Simulation summary

crystal; space group; system; method; remark; result
SnGe11; Pm; antimony on the germanium site (SbGe) (site 1 of 11), 1 in 44; HSE12s; doubtful; electronic density of states near the Fermi level (within about 0.4 eV) 0.108 states/eV per atom
Mg2VIn3S8; R-3m; neutral native magnesium interstitial (Mg(i)), 28-atom cell; PBEsol+DMFT; -; "largest paramagnetic-state d-shell local moment at long times 2.925 μ_B; instantaneous d-shell moment (maximum over sites) 3.069 μ_B"
Sc4HfRu; P4/mmm; yttrium on the scandium site (YSc) (13-fold site), 1 in 16; DFT-PBEsol; -; substitution energy E_sub 0.46 eV
LiCdPSe4; I-4; -; HISS+SOC; -; theoretical direct gap E_g,dir 3.583 eV
RbSnBi; P63mc; neutral O interstitial, 24-atom cell; DFT-HSE06; -; theoretical electronic gap between occupied and empty levels 0.043 eV
Nb4WSe10; Cm; neutral selenium vacancy (VSe) (site 6 of 10), 45-atom cell, from the pure elements; DFT-r2SCAN; doubtful: it includes the strain energy of another functional's geometry; ΔE_f 2.25 eV
ordered Zr0.5Ti0.5Au3; C2/m; neutral gold vacancy (VAu) (next to 8 Au, 3 Ti and 1 Zr), 32-atom cell; DFT-HSE06; -; electronic density of states near the Fermi level (within about 0.4 eV) 0.492 states/eV per atom
AgSn4Se5(110) surface; I4/m; 6.5 Å film; PBEsol+D3; -; electronic density of states near the Fermi level (within about 0.2 eV) 0.392 states/eV per atom